At the PBE+D3(BJ) level, a sheet of NbS₂ (niobium disulphide) shows an average DOS within approximately ±0.2 eV of the Fermi level of 0.859 states/eV per atom.
According to optB86b-vdW, a sheet of SnSTe (two layers, parallel, Te over Te) has an average DOS within approximately ±0.2 eV of the Fermi level of 0.408 states/eV per atom and an interlayer binding energy E_b of the two sheets of 0.363 J/m2.
At the rVV10 level, a sheet of GeGaSbTe4 (two layers, turned 180°, Te over Sb) (remark: doubtful) shows an average DOS within approximately ±0.2 eV of the Fermi level of 0.675 states/eV per atom and an interlayer binding energy E_b of the two sheets of 0.455 J/m2.
At the r2SCAN+D3(BJ) level, a sheet of SnTe₂ (tin ditelluride) (2L, θ = 180°, Te atop Sn) (remark: doubtful) shows an average DOS within approximately ±0.2 eV of the Fermi level of 0.356 states/eV per atom.
According to optB88-vdW, a sheet of TiSe₂ (titanium diselenide) (parallel-stacked bilayer, Se on top of Se) has an average DOS within approximately ±0.2 eV of the Fermi level of 0.285 states/eV per atom.
At the PBEsol level, a sheet of IrO₂ (iridium dioxide) (two stacked monolayers, same orientation, oxygen above deeper-lying oxygen) shows an average DOS within approximately ±0.2 eV of the Fermi level of 0.857 states/eV per atom.
At the LDA (VWN) level, a sheet of HfSTe (two layers, parallel, S over a hollow) shows an average DOS within approximately ±0.2 eV of the Fermi level of 0.356 states/eV per atom.